Calculated properties

Ag4TiTe4 in No. 121, hafnium atom occupying a titanium lattice site (Hf(Ti)), site fraction 1/4 / DFT (PBEsol) / substitution energy -0.31 eV
LiAlP2S6, lead atom occupying a phosphorus lattice site (Pb(P)) in a sheet, site fraction 1/8 / MS0 (remark: doubtful: it includes the strain energy of another functional's geometry) / substitution energy 3.43 eV